TiNbVZn in P4mm
functional: DFT (r2SCAN)
interband contribution to ε2 at 0.5 eV: 88
interband contribution to ε2 at 0.75 eV: 58
interband contribution to ε2 at 1 eV: 39
interband contribution to ε2 at 1.25 eV: 29
interband contribution to ε2 at 1.5 eV: 27
interband contribution to ε2 at 2 eV: 22

monoclinic Ba3CuSn3 in C2/m
functional: DFT (r2SCAN)
cell volume per atom: 35.6 Å³ per atom

monoclinic C9H10BF3N3P in P2_1
functional: r²SCAN+rVV10 shifted to the HSE06 gap
direct-transition absorption onset at α = 1 × 10⁴ cm⁻¹: 4.19 eV
calculated excess of the optical onset over the energy gap: 0.05 eV
direct-transition absorption onset at α = 10 × 10⁴ cm⁻¹: 4.89 eV
direct contribution to the absorption coefficient at 589 nm: 0.00 per μm
η_max of an ideal 0.5 μm thick solar cell (direct transitions only): 0.0 %

Fr2RbAt3 in P-3m1
functional: hybrid DFT (HSE06)
calculated band gap Eg: 3.81 eV